Formula  Theory  Remark  Formation energy for q = 0, from elemental hcp Sc and α-S [eV]
Sc_S defect in a free-standing 2H-MoS2 monolayer  hybrid DFT (HSE06)  not checked against measurements  1.63